DFT results

Q: What does HSE give for Fe3Cr2Sb(PO4)6 (P1)?
A: The calculated least direct gap is 1.75 eV and the calculated band gap with spin-orbit coupling is 1.74 eV.

Q: What does HSE give for MoO8W2Y (P2/c, no. 13)?
A: The calculated least direct gap is 1.55 eV.

Q: What does HSE give for NiO6Sc2Ti (R3, no. 146)?
A: The calculated least direct gap is 4.66 eV.

Task: estimate the HSE result for BaCa2Cl8Mg (P2/m, no. 10).
Answer: calculated least direct gap 6.32 eV and calculated band gap with spin-orbit coupling 6.32 eV